DFT results

HZO (HfZrO4) in P21, point defect C_{O}, an ordered alloy, on the 2a site with 2 Zr + 2 Hf + 4 O neighbours at a mean 2.38 Å | r2SCAN with HSE06 band edges (remark: such peaks were too low in GaN) | PL band maximum ħω_max for radiative capture of a VBM hole in charge state +2 1.56 eV
magnesium oxide (MgO) in Fm-3m, point defect Pt_{i} | r2SCAN with HSE06 band edges (remark: a lower state may be missing; such peaks were too low in GaN) | vertical emission energy for radiative electron capture by the +1 state 2.35 eV
zirconia (ZrO2) in Pca21, point defect Ti_{i} | r2SCAN with HSE06 band edges (remark: a lower state may be missing; such peaks were too low in GaN) | PL band maximum ħω_max for radiative capture of a VBM hole in charge state +3 1.55 eV
beta-silicon nitride in P63/m, point defect Ta_{Si} | r2SCAN with HSE06 band edges (remark: such peaks were too low in GaN; this method missed its lab check on levels) | PL band maximum ħω_max for radiative capture of a VBM hole in charge state 0 2.38 eV